DFT results

Calculations on diffusion of the pair of substitutional Cu and a vacancy on Si sites along the (110) twin boundary in MnP-type NiSi with RPBE (remark: not checked against measurements) yield a segregation energy of the defect from the NiSi lattice interior (negative = trapped at the boundary) of -1.20 eV.